First-principles data

| Compound | Functional | Result |
|---|---|---|
| γ′-Cu₃Al(001) with a rhombohedral Ni₃Se₂(101̄1) overlayer, lattice match 2 | r2SCAN+rVV10 | work of separation W_sep 1.55 J/m2; d_min (film–substrate) 2.31 Å; work function of Ni₃Se₂ minus that of Cu₃Al -0.185 eV |
| hexagonal GaS(0001) with a β-TeO₃(0001) overlayer | r2SCAN+rVV10 | work of separation W_sep 0.944 J/m2; d_min (film–substrate) 1.53 Å; dipole potential step across the interface 2.40 eV |
| Fm-3m KCl(100) on Fm-3m CaTe(100) | r2SCAN+rVV10 | work of separation W_sep 0.548 J/m2; d_min (film–substrate) 3.01 Å; dipole potential step across the interface -1.79 eV |
| rhombohedral AgScO₂(0001) with a rhombohedral YOF(0001) overlayer | r2SCAN+rVV10 | work of separation W_sep 0.480 J/m2; d_min (film–substrate) 2.31 Å; dipole potential step across the interface -0.397 eV |